## Ruddlesden-Popper barium orthostannate
r2SCAN's bands fitted to HSE06's (with spin-orbit coupling) results
band gap of the bands used, in HSE06 with spin-orbit coupling: 4.37 eV

## Sn3SrSe4 (space group Pm)
r2SCAN's bands fitted to HSE06's (with spin-orbit coupling) results
band gap of the bands used, in HSE06 with spin-orbit coupling: 0.83 eV

## AuKSe2 (space group P4/mbm)
r2SCAN's bands fitted to HSE06's (with spin-orbit coupling) results
band gap of the bands used, in HSE06 with spin-orbit coupling: 1.60 eV

## LaP2 (lanthanum diphosphide) (space group Cc)
r2SCAN's bands fitted to HSE06's (with spin-orbit coupling) results
band gap of the bands used, in HSE06 with spin-orbit coupling: 1.02 eV

## In4SnS8 (stannum indium sulfide) (space group R3m)
r2SCAN's bands fitted to HSE06's (with spin-orbit coupling) results
band gap of the bands used, in HSE06 with spin-orbit coupling: 1.33 eV

## Zn2OSe (space group I-42d)
r2SCAN's bands fitted to HSE06's (with spin-orbit coupling) results
band gap of the bands used, in HSE06 with spin-orbit coupling: 1.74 eV

## K2TiO3 (space group Cmcm)
r2SCAN's bands fitted to HSE06's (with spin-orbit coupling) results
band gap of the bands used, in HSE06 with spin-orbit coupling: 5.18 eV

## Mg5CaO6 (space group C2/m), temperature: 900, bands: hse06, carriers: electrons, doping: 19
r2SCAN's bands fitted to HSE06's (with spin-orbit coupling) results
band gap of the bands used, in HSE06 with spin-orbit coupling: 6.15 eV

## Li3As (lithium arsenide) (space group P6_3/mmc)
r2SCAN's bands fitted to HSE06's (with spin-orbit coupling) results
band gap of the bands used, in HSE06 with spin-orbit coupling: 0.91 eV

## HgMgSe2 (space group Pmn2_1), temperature: 600, bands: hse06, carriers: electrons, doping: 19
r2SCAN's bands fitted to HSE06's (with spin-orbit coupling) results
band gap of the bands used, in HSE06 with spin-orbit coupling: 1.31 eV

## Sn2BaS3 (space group P2_1/m)
r2SCAN's bands fitted to HSE06's (with spin-orbit coupling) results
band gap of the bands used, in HSE06 with spin-orbit coupling: 1.83 eV

## GaCdSbTe (space group R3m)
r2SCAN's bands fitted to HSE06's (with spin-orbit coupling) results
band gap of the bands used, in HSE06 with spin-orbit coupling: 0.41 eV